r2SCAN shifted to the HSE06 gap run on rhombohedral CaF6Sb (R-3) finished: calculated absorption onset relative to the band gap = 0.16 eV, photon energy at which the direct absorption coefficient reaches 10 μm⁻¹ = 1.70 eV, direct optical absorption coefficient α at λ = 589 nm = 0.00 per μm, theoretical maximum power conversion efficiency of a 0.5 μm thick solar cell from direct absorption = 5.8 %